DFT results

Ca₂PdIn (space group R3m) was studied in r2SCAN+rVV10, where its mean Bader charge (Ca) equals 1.27 e, its mean Bader charge (Pd) equals -1.59 e and its mean Bader charge (In) equals -0.94 e.
PdZnIn (space group I4/mmm) was studied in r2SCAN, where its mean Bader charge (Pd) equals -0.64 e, its mean Bader charge (Zn) equals 0.31 e and its mean Bader charge (In) equals 0.34 e.
MnFeNiSi (space group F4̄3m) was studied in r2SCAN, where its mean Bader charge (Mn) equals 0.61 e, its mean Bader charge (Fe) equals -0.19 e, its mean Bader charge (Ni) equals -0.44 e and its mean Bader charge (Si) equals 0.03 e.
SrLaGa4 (space group Immm) was studied in r2SCAN, where its mean Bader charge (Sr) equals 1.37 e, its mean Bader charge (La) equals 1.50 e and its mean Bader charge (Ga) equals -0.72 e.
ScMgIn₂ (space group P4/mmm) was studied in r2SCAN, where its mean Bader charge (Sc) equals 1.33 e, its mean Bader charge (Mg) equals 1.42 e and its mean Bader charge (In) equals -1.37 e.
Within r2SCAN+rVV10, WMoS₄ (space group P3̄m1) is found to have a mean Bader charge (W) of 1.45 e, a mean Bader charge (Mo) of 1.31 e and a mean Bader charge (S) of -0.69 e.
Within r2SCAN+rVV10, K2Cu2PuTe4 (space group C2/m) is found to have a mean Bader charge (K) of 0.79 e, a mean Bader charge (Cu) of 0.22 e, a mean Bader charge (Pu) of 1.58 e and a mean Bader charge (Te) of -0.90 e.
Within r2SCAN, IrGaAl (space group Pnma) is found to have a mean Bader charge (Ir) of -2.36 e, a mean Bader charge (Ga) of 0.39 e and a mean Bader charge (Al) of 1.98 e.
Within r2SCAN, Sr₂Pd₂Si (space group Fdd2) is found to have a mean Bader charge (Sr) of 1.32 e, a mean Bader charge (Pd) of -1.10 e and a mean Bader charge (Si) of -0.45 e.
Within r2SCAN, NbMnP (space group P6̄2m) is found to have a mean Bader charge (Nb) of 1.12 e, a mean Bader charge (Mn) of 0.39 e and a mean Bader charge (P) of -1.51 e.
KCuCrF₆ (space group Pnma) was studied in r2SCAN+U, where its mean Bader charge (K) equals 0.92 e, its mean Bader charge (Cu) equals 1.46 e, its mean Bader charge (Cr) equals 2.06 e and its mean Bader charge (F) equals -0.74 e.
Within r2SCAN+rVV10, Cs₅AgBi₂ (space group R3̄m) is found to have a mean Bader charge (Cs) of 0.65 e, a mean Bader charge (Ag) of -0.48 e and a mean Bader charge (Bi) of -1.39 e.
LaYAs₂ (space group R3̄m) was studied in r2SCAN+rVV10, where its mean Bader charge (La) equals 1.66 e, its mean Bader charge (Y) equals 1.83 e and its mean Bader charge (As) equals -1.75 e.
Within r2SCAN, Ca₂Pt₄GaSn₃ (space group P4̄m2) is found to have a mean Bader charge (Ca) of 1.47 e, a mean Bader charge (Pt) of -1.27 e, a mean Bader charge (Ga) of 0.47 e and a mean Bader charge (Sn) of 0.56 e.
Within r2SCAN, La₄Au₅Zn₃ (space group Pm) is found to have a mean Bader charge (La) of 1.55 e, a mean Bader charge (Au) of -1.18 e and a mean Bader charge (Zn) of -0.09 e.
Within r2SCAN, Sr₂Au₃Ge (space group Pmm2) is found to have a mean Bader charge (Sr) of 1.45 e, a mean Bader charge (Au) of -0.86 e and a mean Bader charge (Ge) of -0.32 e.
Li₂PtAl (space group F4̄3m) was studied in r2SCAN, where its mean Bader charge (Li) equals 0.84 e, its mean Bader charge (Pt) equals -3.15 e and its mean Bader charge (Al) equals 1.47 e.
CaTe₂O₅ (space group P2₁/c) was studied in r2SCAN, where its mean Bader charge (Ca) equals 1.65 e, its mean Bader charge (Te) equals 2.35 e and its mean Bader charge (O) equals -1.27 e.
Sc₂HfNi (space group Cmcm) was studied in r2SCAN, where its mean Bader charge (Sc) equals 1.30 e, its mean Bader charge (Hf) equals -0.32 e and its mean Bader charge (Ni) equals -2.28 e.
Within r2SCAN, SrIn₅Ga (space group P4/mmm) is found to have a mean Bader charge (Sr) of 1.28 e, a mean Bader charge (In) of -0.19 e and a mean Bader charge (Ga) of -0.31 e.
Hf₅TaRh₄ (space group P4/mmm) was studied in r2SCAN, where its mean Bader charge (Hf) equals 1.43 e, its mean Bader charge (Ta) equals -0.74 e and its mean Bader charge (Rh) equals -1.61 e.
Within r2SCAN+rVV10, ScAs₃S₆ (space group P2₁/m) is found to have a mean Bader charge (Sc) of 1.84 e, a mean Bader charge (As) of 0.91 e and a mean Bader charge (S) of -0.76 e.
LiUF₅ (space group I4₁/a) was studied in r2SCAN+U, where its mean Bader charge (Li) equals 0.92 e, its mean Bader charge (U) equals 2.95 e and its mean Bader charge (F) equals -0.77 e.
Within r2SCAN+rVV10, CsMgPuS3 (space group Cmcm) is found to have a mean Bader charge (Cs) of 0.82 e, a mean Bader charge (Mg) of 1.66 e, a mean Bader charge (Pu) of 1.81 e and a mean Bader charge (S) of -1.43 e.
Rh₆Sn₄B (space group P6₃/mmc) was studied in r2SCAN, where its mean Bader charge (Rh) equals -0.50 e, its mean Bader charge (Sn) equals 0.71 e and its mean Bader charge (B) equals 0.17 e.
Within r2SCAN+U, BaFe₂(P₂O₇)F₂ (space group Pmmn) is found to have a mean Bader charge (Ba) of 1.73 e, a mean Bader charge (Fe) of 1.56 e, a mean Bader charge (P) of 3.88 e, a mean Bader charge (O) of -1.56 e and a mean Bader charge (F) of -0.84 e.
BaSrNi₂O₆ (space group P6̄m2) was studied in r2SCAN+U, where its mean Bader charge (Ba) equals 1.63 e, its mean Bader charge (Sr) equals 1.69 e, its mean Bader charge (Ni) equals 1.48 e and its mean Bader charge (O) equals -1.05 e.
Ba₆IrAg₃ (space group P2₁/c) was studied in r2SCAN, where its mean Bader charge (Ba) equals 1.02 e, its mean Bader charge (Ir) equals -2.03 e and its mean Bader charge (Ag) equals -1.36 e.
HfNi₅Pt₆ (space group Cmmm) was studied in r2SCAN, where its mean Bader charge (Hf) equals 1.92 e, its mean Bader charge (Ni) equals 0.33 e and its mean Bader charge (Pt) equals -0.60 e.
La₃SnS₂ (space group Immm) was studied in r2SCAN+rVV10, where its mean Bader charge (La) equals 1.57 e, its mean Bader charge (Sn) equals -1.73 e and its mean Bader charge (S) equals -1.49 e.
Within r2SCAN+U, Cs₂InCrF₆ (space group Fm3̄m) is found to have a mean Bader charge (Cs) of 0.91 e, a mean Bader charge (In) of 0.98 e, a mean Bader charge (Cr) of 2.03 e and a mean Bader charge (F) of -0.80 e.
Within r2SCAN, La₃Y₂Rh₂ (space group C2/m) is found to have a mean Bader charge (La) of 0.80 e, a mean Bader charge (Y) of 1.08 e and a mean Bader charge (Rh) of -2.28 e.